We ran r2SCAN ΔSCF on HSE06 geometries on an O atom (bonded to 1 W at 1.78 Å and 1 Ga at 1.90 Å with an angle of 133°; bonded to the added W; 2.4 Å into the amorphous In3GaZn2O8 from the interface) at W on In's site with added H (charge +4; 4.5 Å into the amorphous In3GaZn2O8 from the interface) in a stack of a-HfO2/a-In3GaZn2O8 stack (remark: atoms' shifts narrowly missed their lab check; one small model of the interface; includes a wider rearrangement of the stack) and found that its ΔE_B(O 1s) referenced to the average line position inside the a-In3GaZn2O8 layer without the defect is 1.63 eV. When a defect pair of zirconium-site titanium and zirconium-site scandium in monoclinic ZrO2 (No. 14) (spin-1/2 center with charge 0 and roughly C1 symmetry) is calculated with DD-PBE0 on HSE06 geometries (remark: a lower, rearranged state exists), the sum of O atomic spin populations is 1.04 electrons, the sum of Sc atomic spin populations is -0.01 electrons, the sum of Ti atomic spin populations is 0.00 electrons and the sum of Zr atomic spin populations is -0.03 electrons. We ran DFT (r2SCAN) on an excess P atom in non-crystalline Ta50C25N25 (optimized from starting points in the largest free-volume pockets, avg. over sites) (remark: a learned potential made the glass) and found that its Bader charge of P at rest is -0.84 e, its P Bader volume at the local minimum is 16.5 Å³, its P magmom, relaxed site is 0 μB and its minimum interatomic distance to P at its resting site is 2.16 Å. When the elementary step HI* + O* → OH* + I* on Ti5Si3(0001) with mixed Si/Ti termination is calculated with rev-vdW-DF2 (remark: the program warned about an electronic state; the barrier may be far too high, as the path may not begin at the reactant's lowest pose), the d_TS(I-H), breaking bond is 1.69 Å, the d_TS(H-O), forming bond is 1.71 Å, the ν_imag of the transition state (magnitude, slab frozen) is 295 cm^-1 and the ZPE correction to E_a,fwd is -0.01 eV. We ran HSE06 on r2SCAN geometries on an O atom (bonded to 2 In and 2 Zn; 3.10 Å from the defect) at interstitial H (charge -1; as a hydroxyl; nearest metals Zn at 2.3 Å, Zn at 2.4 Å, Zn at 2.5 Å, Zn at 2.6 Å and In at 2.8 Å) in amorphous In-Ga-Zn oxide (In:Ga:Zn = 2:1:3) (remark: such values missed their lab check; a learned potential made the glass; metals trap two of the electrons, and in HSE06 such forms are almost never as stable as charge +1; includes a lasting rearrangement of the glass) and found that its NQCC C_Q for ¹⁷O is 1.64 MHz. We ran rev-vdW-DF2 on an ordered monolayer of the thiol C12H23F3S (R-SH → RS* + H*, R = 12,12,12-trifluorododecyl, H* on a surface anion) on adsorbate-free rutile-type SnO2(110) (coverage 2.33 molecules nm⁻², 1 per surface cell) (remark: not checked against measurements; sensitive to the slab's thickness) and found that its ΔE_rxn per molecule (vs uncoated surface + gas, negative if favourable) is -2.91 eV and its ΔE_rxn per unit area (vs uncoated surface + gas, negative if exothermic) is -6.8 eV/nm². We ran DFT (r2SCAN) on an O atom (bonded to 1 In and 2 Ga; 2.38 Å from the defect) at interstitial H (charge -1; as H on metal; nearest metals Ga at 1.5 Å, In at 2.5 Å, Ga at 2.8 Å, Ga at 2.9 Å and Ga at 3.2 Å) in amorphous In-Ga oxide (In:Ga = 1:5) (remark: such values missed their lab check; a learned potential made the glass; usually not the lowest form at this charge) and found that its NQCC C_Q for ¹⁷O is -5.05 MHz and its quadrupolar asymmetry parameter η_Q is 0.88. When a Ge monovacancy near the interface between HfO2 and Ge(001) (interface 1: upper (001) face of Ge next to HfO2, distance into Ge: 1.8 Å, site coordination: 4 Ge) is calculated with hybrid DFT (HSE06) (remark: one site in one model; one charge is only metastable; includes a wider rearrangement of the stack; not converged with the cell's size; this method missed its lab check; includes rebonding), the configuration-coordinate difference ΔQ between the -2 and -4 charge states is 29.5 amu^½ Å. We ran hybrid DFT (HSE06) on an O vacancy near the interface of amorphous SiO2 on amorphous InGaZnO4 (model 2) (1.7 Å into the amorphous SiO2 from interface 1) (remark: one site in one model; includes a wider rearrangement of the stack; this method missed its lab check) and found that its (+2/0) charge transition level above the VBM of amorphous InGaZnO4 is 2.25 eV. We ran ωB97X-D3(BJ) on the gas-phase reaction between MoOCl4 and H2S yielding the addition product Mo(OH)(SH)Cl4 and found that its entropy of activation at 298 K with respect to the free reactants (singlet channel, 1 bar standard state) is -148.6 J/(mol K) and its ΔE_ZPE (singlet TS minus separated reactants) is 1.7 kJ/mol. We ran r2SCAN ΔSCF on r2SCAN+rVV10 geometries on a C atom (bonded to 3 H and Al; one of 2 alike) of intact adsorbed AlMe2(OiPr) on (0001) face of SiC (4H polytype) bearing one OH per uppermost Si atom (at a coverage of 1.02/nm²) (remark: not checked against measurements; an idealized termination) and found that its C 1s binding energy shift relative to C bonded to 3 H and Al in gas-phase AlMe2(OiPr) is -1.78 eV, its initial-state part of the C 1s shift (relative to C bonded to 3 H and Al in gaseous AlMe2(OiPr)) is -0.70 eV and its screening contribution to the C 1s CLS vs. C bonded to 3 H and Al in gas-phase dimethylaluminum isopropoxide is -1.08 eV. When an In atom (bonded to 6 O at 2.10 to 2.42 Å) in amorphous In-Ga-Zn oxide (In:Ga:Zn = 5:1:3) (defect-free, quenched sample 5) is calculated with r2SCAN with semicore states (remark: such values missed their lab check, which had only other elements; a learned potential made the glass), the ¹¹⁵In quadrupolar coupling constant C_Q is -184 MHz. When Zr on In's site next to a vacancy of In in bixbyite In2O3 (Ia-3) (charge -1, spin 1/2, on the In site with 6 O at a mean 2.18 Å and the In site with 6 O at a mean 2.19 Å, about C1 symmetry, nucleus: O with 4 In at 2.16 to 2.22 Å, 2.66 Å from the atom with the most spin) is calculated with r2SCAN on HSE06 geometries (remark: this charge is never the stable one; the sign means little, as η is near 1), the e²qQ/h for ¹⁷O is -1.46 MHz. We ran DFT (r2SCAN) on a Zn atom (bonded to 4 O; 3.50 Å from the defect) at interstitial H (charge +1; as a hydroxyl; nearest metals Ga at 2.5 Å, Zn at 2.6 Å, Zn at 2.9 Å, Zn at 2.9 Å and Zn at 3.0 Å) in amorphous Ga-Zn oxide (Ga:Zn = 1:5) (remark: such values missed their lab check; a learned potential made the glass) and found that its nuclear quadrupole coupling constant C_Q of ⁶⁷Zn is -13.1 MHz and its quadrupolar asymmetry parameter η_Q is 0.82. When the ligand transfer F* + HfCl4 → Cl* + HfFCl3, which hands Cl to a top Si atom (originally bonded to 3 O and 1 F) on F-covered α-cristobalite SiO2(101), 4.9 F per nm² (in-plane supercell area: 1.63 nm2) is calculated with transition-state theory on HSE06-D3(BJ)//r2SCAN+rVV10 (remark: r2SCAN+rVV10 missed its lab check on barriers; a higher saddle may lie on the way), the common logarithm of the reaction frequency per free site in s⁻¹ at 150 °C, gas supplied at 1 Torr is -7.2, the common logarithm of the reaction frequency per free site in s⁻¹ at 250 °C, gas supplied at 1 Torr is -5.8, the common logarithm of the reaction frequency per free site in s⁻¹ at 350 °C, gas supplied at 1 Torr is -4.9, the lg(k/s⁻¹) at 150 °C, reactant already adsorbed is -0.7, the lg(k/s⁻¹) at 250 °C, reactant already adsorbed is 1.6 and the lg(k/s⁻¹) at 350 °C, reactant already adsorbed is 3.2. We ran rev-vdW-DF2//r2SCAN+rVV10 on WCl6 adsorbed on silicon (100)-(2×1) with one OH and one H on every dimer, the OH groups lined up on the same side of the row (intact molecule, surface coverage 0.85 nm^-2) (remark: not checked against measurements; its spin isn't that in which it was relaxed; the gap nearly closes, so it's sensitive to the cell and method; the surface is metastable, as it has a lower form; at best metastable, as a reacted form is lower in r2SCAN+rVV10) and found that its adsorbate binding energy E_b (more negative = stronger binding) is -0.73 eV.